Crystal	Symmetry	System	experiment	Method	Remark	Result
RuNiSi2	P21	(100) surface, 13.7 Å film	-	optB88-vdW	doubtful: it includes the strain energy of another functional's geometry	surface energy 2.57 J/m²
TiSi	P63/mmc	(10-10) surface, 5.9 Å film	-	PBEsol	doubtful	density of states within about 0.2 eV of the Fermi level 0.415 states/eV per atom
3R-TaS2	R3m	-	TaS2 (hexagonal): formation enthalpy -354 kJ/mol, or -1.223 eV/atom (298 K)	PBE+D3(BJ)	-	formation energy -1.19 eV per atom
PtSe4Sn	P2_1/m	-	-	rev-vdW-DF2	-	lattice constant a 8.390 Å; lattice constant b 3.833 Å; lattice constant c 8.957 Å; density 7.337 g/cm³; mean distance to the nearest neighbour 2.594 Å; β of the conventional cell 98.26 °
KLiTe	P4/nmm	Co incorporated on the Li sublattice, 25% Co-doped, under +1.5% (001) epitaxial strain	-	HSE06	-	net spin moment of the cell 2 μB; largest spin moment on one atom 1.944 μB
B1 zinc oxide	-	(1 1 0) face, thickness t = 10.7 Å	ZnO (P63mc): electron affinity 4.17 eV (from conduction band minimum versus vacuum)	HSE06	-	electron affinity 4.77 eV
Pb6S5Se	C2/m	-	-	optB88-vdW	-	calculated band gap 0.46 eV
L10-ordered GaMn	-	(1 1 0) face, thickness t = 7.7 Å	-	PBE	doubtful	magnetic moment 1.34 μB per atom
Ge2S5Sc2	P-3m1	-	-	LDA	-	formation energy -1.30 eV per atom
ordered CuIn0.5Al0.5O2	P-3m1	(10-10) face, thickness t = 8.0 Å	-	PBEsol	-	mean distance to the nearest neighbour 1.879 Å; distance between the film's outermost nuclei 7.651 Å; shortest distance between two atoms 1.826 Å
β-magnesium chloride	P-3m1	2D form, 4-layer slab	-	rSCAN	-	electron affinity 2.02 eV
Mo2SBr2	Cmcm	Se substituting for Br (2-fold site), 1 in 12	Mo2SBr2 (Cmcm): band gap 1.64 eV (single crystal, 298 K, cleaved surface, p-type, scanning tunneling spectroscopy)	r2SCAN+D3(BJ)	-	calculated widest gap near the Fermi level 1.040 eV; calculated gap between filled and empty levels 0.000 eV